DFT results

[r2SCAN] La₂ZrO₅ (Pnma, No. 62): magnetic moment = 0.00 Bohr magnetons per atom
[r2SCAN] KZr₂N₃ (P3̄m1, No. 164): magnetic moment = 0.00 Bohr magnetons per atom
[r2SCAN] Zn₂MnO₃ (Cmc2₁, No. 36): magnetic moment = 0.00 Bohr magnetons per atom
[r2SCAN] beta-cobalt aluminide: magnetic moment = 0.00 Bohr magnetons per atom
[r2SCAN] Ca₂SnN (Cmcm, No. 63): magnetic moment = 0.00 Bohr magnetons per atom
[r2SCAN+rVV10] BaCd₂P₂ (P3̄m1, No. 164): magnetic moment = 0.00 Bohr magnetons per atom
[r2SCAN] CaCo₂O₄ (Pnma, No. 62): magnetic moment = 0.00 Bohr magnetons per atom
[PBEsol] W₆RuC₇ (P6̄m2, No. 187): magnetic moment = 0.00 Bohr magnetons per atom
[r2SCAN] Ta₂Be₃Ge (P6₃/mmc, No. 194): magnetic moment = 0.00 Bohr magnetons per atom
[r2SCAN] Pt₄InSn (Pmc2₁, No. 26): magnetic moment = 0.00 Bohr magnetons per atom
[r2SCAN] L12 FeNi₃: magnetic moment = 1.33 Bohr magnetons per atom [measured: saturation moment per atom = 1.2 μB (Cu3Au type, ordered, approximate)]
[r2SCAN] NbW₉ (P2/m, No. 10): magnetic moment = 0.00 Bohr magnetons per atom
[r2SCAN] Ba₇SrPb₄Ti₄O₂₄ (P4̄3m, No. 215): magnetic moment = 0.00 Bohr magnetons per atom
[r2SCAN] NbMo₂BC (Cmcm, No. 63): magnetic moment = 0.00 Bohr magnetons per atom
[r2SCAN] Ta2CoB3 (P6/mmm): magnetic moment = 0.00 Bohr magnetons per atom
[r2SCAN] Hf₄Os₃Zn (P4/mmm, No. 123): magnetic moment = 0.00 Bohr magnetons per atom
[r2SCAN+rVV10] indium monosulfide (Fm3̄m, No. 225): magnetic moment = 0.00 Bohr magnetons per atom
[r2SCAN] titania (I4/mmm, No. 139): magnetic moment = 0.00 Bohr magnetons per atom
[r2SCAN] ScTaNi2Al2 (Cmc21): magnetic moment = 0.00 Bohr magnetons per atom
[r2SCAN+rVV10] Sc₅Co₂Bi (P4/mmm, No. 123): magnetic moment = 0.41 Bohr magnetons per atom
[r2SCAN] PbYTaO₆ (P2/c, No. 13): magnetic moment = 0.00 Bohr magnetons per atom
[r2SCAN] Ruddlesden-Popper SrLa₂Al₂O₇ (I4/mmm, No. 139): magnetic moment = 0.00 Bohr magnetons per atom
[r2SCAN] Zr₂Ta₃Re (P6₃/mmc, No. 194): magnetic moment = 0.00 Bohr magnetons per atom
[r2SCAN] FeNi₃Si₈ (Pm3̄m, No. 221): magnetic moment = 0.00 Bohr magnetons per atom